Task: estimate the PBEsol result for K2PbSnAs2 (P3m1).
Answer: electron band mass 0.19 mₑ

Task: estimate the RPA@r2SCAN result for GeN<sub>2</sub>OTi (I4mm, No. 107).
Answer: formation energy from the elements -1.0 eV/atom